Computed values

| crystal | method | result |
|---|---|---|
| Pd/Ru/Ir(111) slab with an applied strain of +1.5% | VASP (RPBE) | d-band center -2.06 eV; lowest ΔE for place exchange with the second layer 0.74 eV; signed deviation of OH from the scaling relation -0.13 eV; overpotential for the oxygen reduction reaction 0.849 V |
| −1% strained Cu3Ni/Rh(111) surface | Our DFT code (PBE) | d-band center -2.12 eV; lowest ΔE for place exchange with the second layer 0.02 eV; signed deviation of OH from the scaling relation -0.32 eV; overpotential for the oxygen reduction reaction 1.80 V |
| Rh overlayer on Ru(0001) | Our DFT code (PBE) | d-band center -2.10 eV; lowest ΔE for place exchange with the second layer 0.35 eV; overpotential for the oxygen reduction reaction 1.29 V; HER overpotential η_HER 0.25 V; U_diss 0.823 V |
| Rh3Ag/Ir/Ru(0001) at +2% strain | VASP (RPBE) | d-band center -1.54 eV; lowest ΔE for place exchange with the second layer 0.35 eV; signed deviation of OH from the scaling relation 0.08 eV; overpotential for the oxygen reduction reaction 1.32 V |
| Au/Rh/Pd(111) surface | RPBE | d-band center -3.50 eV; lowest ΔE for place exchange with the second layer 0.48 eV; signed deviation of OH from the scaling relation 0.07 eV |
| +2% strained Rh3Ru/Ir(111) surface | Our DFT code (PBE) | d-band center -1.99 eV; lowest ΔE for place exchange with the second layer -0.30 eV; signed deviation of OH from the scaling relation -0.16 eV; overpotential for the oxygen reduction reaction 1.66 V |
| Pt3In/Re/Rh(111) system at a strain of +2% and a temperature of 50 °C | Our DFT code (PBE) | d-band center -2.95 eV; lowest ΔE for place exchange with the second layer 1.24 eV; E_ads(CO) -0.981 eV; metal–CO stretching frequency for on-top CO 443 1/cm; vibrational frequency of the C–O stretch of CO on the atop site 2042 1/cm |
| Cu3Rh/Rh/Ir(111) system at a strain of +1% and a temperature of 250 °C | RPBE | d-band center -1.97 eV; lowest ΔE for place exchange with the second layer 0.59 eV; E_ads(CO) -1.84 eV |
| Rh3Ag/Rh(111) surface | VASP (RPBE) | d-band center -1.60 eV; lowest ΔE for place exchange with the second layer 0.83 eV; signed deviation of OH from the scaling relation 0.08 eV; overpotential for the oxygen reduction reaction 1.18 V |
| Pd3Ir/Ru/Ir(111) system at a strain of +2% and a temperature of 50 °C | VASP (RPBE) | d-band center -2.15 eV; lowest ΔE for place exchange with the second layer 0.22 eV; E_ads(CO) -1.84 eV; metal–CO stretching frequency for on-top CO 486 1/cm; vibrational frequency of the C–O stretch of CO on the atop site 2018 1/cm |
| Pt3Sn-covered Pt(111) subjected to −2% strain at T = 110 °C | VASP (RPBE) | d-band center -2.14 eV; lowest ΔE for place exchange with the second layer 0.38 eV; metal–CO stretching frequency for on-top CO 487 1/cm; temperature at which desorption occurs 339 K; θ(CO) 0.25 ML |
| Pt/Pd(111) under −1.5% strain | RPBE | d-band center -2.08 eV; lowest ΔE for place exchange with the second layer -0.01 eV; signed deviation of OH from the scaling relation 0.26 eV |
| Pd/Ni/Rh(111) surface (T = 100 °C) | RPBE | d-band center -2.14 eV; lowest ΔE for place exchange with the second layer 0.42 eV |
| Ir3Cu-covered Ir(111) subjected to −0.3% strain at T = 180 °C | Our DFT code (PBE) | d-band center -2.15 eV; lowest ΔE for place exchange with the second layer -0.32 eV; vibrational frequency of the C–O stretch of CO on the atop site 2039 1/cm; θ(CO) 0.73 ML |
| Au3Cu/Pt/Au(111) at 200 °C | RPBE | d-band center -3.10 eV; lowest ΔE for place exchange with the second layer 0.01 eV |
| Ag3Pd/Re(0001) at +0.8% strain, 90 °C | VASP (RPBE) | d-band center -3.87 eV; lowest ΔE for place exchange with the second layer 1.28 eV; metal–CO stretching frequency for on-top CO 400 1/cm; θ(CO) 0.23 ML |
| Pt/Re/Rh(111) surface (T = 200 °C) | VASP (RPBE) | d-band center -2.88 eV; lowest ΔE for place exchange with the second layer 0.36 eV; vibrational frequency of the C–O stretch of CO on the atop site 2068 1/cm; temperature at which desorption occurs 333 K |
| Pt/Re(0001) (ε = +0.5%, T = 400 °C) | Our DFT code (PBE) | d-band center -2.81 eV; lowest ΔE for place exchange with the second layer 0.15 eV; E_ads(CO) -1.33 eV; metal–CO stretching frequency for on-top CO 451 1/cm; vibrational frequency of the C–O stretch of CO on the atop site 2056 1/cm |
| Au3Pd/Re/Pt(111) at 200 °C | RPBE | d-band center -3.88 eV; lowest ΔE for place exchange with the second layer 1.40 eV |
| +2% strained Pd3Cu/Pd(111) surface | Our DFT code (PBE) | d-band center -1.70 eV; lowest ΔE for place exchange with the second layer -0.18 eV; signed deviation of OH from the scaling relation -0.15 eV; overpotential for the oxygen reduction reaction 1.35 V |
| Au/Ir(111) under +1% strain | VASP (RPBE) | d-band center -3.40 eV; lowest ΔE for place exchange with the second layer 1.46 eV; signed deviation of OH from the scaling relation 0.12 eV; overpotential for the oxygen reduction reaction 0.777 V |
| Au/Pt(111) under −1.5% strain | RPBE | d-band center -3.45 eV; lowest ΔE for place exchange with the second layer 0.32 eV; U_diss 1.58 V |
| Pt3Au/Ir/Ru(0001) system at a strain of −1% and a temperature of 150 °C | Our DFT code (PBE) | d-band center -2.59 eV; lowest ΔE for place exchange with the second layer 1.00 eV; E_ads(CO) -1.28 eV; metal–CO stretching frequency for on-top CO 487 1/cm |
| Au3Pt-covered Re(0001) subjected to +0.5% strain at T = 400 °C | Our DFT code (PBE) | d-band center -3.89 eV; lowest ΔE for place exchange with the second layer 0.57 eV; E_ads(CO) -1.32 eV; metal–CO stretching frequency for on-top CO 444 1/cm; vibrational frequency of the C–O stretch of CO on the atop site 2053 1/cm |